Within r2SCAN, GaSc4Te3(010) in P2/c is found to have a WF of 3.47 eV.